First-principles data

| crystal | symmetry | functional | result |
|---|---|---|---|
| SrZn3Al2 | Cmmm | LDA | shear elastic modulus 45 GPa; Young modulus 110 GPa |
| Ga3Al5O12 | Imma | HSE06 | ΔEf -2.70 eV per atom |
| Ni5MnO6 | P-3m1 | r²SCAN+U | site magnetic moment (max.) 4.18 Bohr magnetons; net magnetization 0.00 T; lowest energy among non-FM spin configurations, referenced to FM -106 meV per magnetic atom |
| MgSc2Ga2O7 | P6_3mc | r2SCAN | magnetization M 0.00 Bohr magnetons per atom |
| monoclinic CaGa2O4 (111) surface | - | r2SCAN | surface energy σ 1.26 J m-2 |
| PbBe3Al2O7 | P6_3mc | r2SCAN | atomic volume 9.0 Å³ per atom |
| KBa7Hf8N16 | R-3m | r2SCAN | theoretical density 8.90 g/cm3; energy relative to the most stable decomposition products 206 meV atom⁻¹; E_coh per atom 5.79 eV per atom; electronic DOS g(EF) 0.32 per eV per atom |
| YFe2 | P-3m1 | r²SCAN+rVV10 | theoretical density 6.08 g/cm3; energy relative to the most stable decomposition products 276 meV atom⁻¹; E_coh per atom 4.47 eV per atom; electronic DOS g(EF) 0.73 per eV per atom |
| Mg3HgSe4 | P-43m | r²SCAN+rVV10 | atomic volume 26.7 Å³ per atom |
| Cs2Cu2TiGeO6 | Cm | HSE06 | calculated minimum direct band gap 3.55 eV; calculated band gap with SOC 3.50 eV |
| ZnAl(PO4)F2 | Pna2_1 | HSE06 | magnetization M 0.00 Bohr magnetons per atom |
| BiHgO2Cl | P2_1/m | HSE06 | calculated band-gap energy 3.10 eV |
| TiB2 (0001) surface | P-3m1 | r2SCAN | surface energy σ 1.19 J m-2 |
| Ca3Y2Si3O12 | I4_1/acd | r2SCAN | shear elastic modulus 63 GPa; Young modulus 166 GPa |
| Hf2Te | C2/m | r2SCAN | atomic volume 26.7 Å³ per atom |
| CsPaS3 | Pm-3m | r²SCAN+rVV10 | shear elastic modulus 37 GPa; Young modulus 94 GPa |